Simulation summary

Formula  Symmetry  Method  Remark  Net magnetic moment [μB/atom]
B5AsN4  P1, no. 1  r2SCAN+rVV10  -  0.00
Y2C3Sb  Pc, no. 7  r2SCAN+rVV10  -  0.00
IrO(O2)F  Immm  r2SCAN+rVV10  -  0.00
Sr3HfO5  P-4n2, no. 118  DFT-r2SCAN  -  0.00
ReMn2GeC  Cmcm, no. 63  DFT-r2SCAN  -  0.00
CoCr4Te8  P-3m1, no. 164  r2SCANh  the magnetic order is undecided  0.87
Sc2Au4ZnAl  P4/mmm, no. 123  DFT-r2SCAN  -  0.00
Cs3K7BaSb4  R3m  DFT-r2SCAN  -  0.00
BaCeCl5  C2/c  r2SCAN+U  the magnetic order is undecided  0.14
Mn3AlAs3  Cm, no. 8  r2SCAN+rVV10  -  0.00
Sr5As2S2  P-4m2  DFT-r2SCAN  -  0.00
SnTeS4  P2/c, no. 13  DFT-r2SCAN  -  0.00